Simulation summary

RaCrO3 (space group P63/mmc) by r2SCAN+U => formation energy per atom -2.52 eV per atom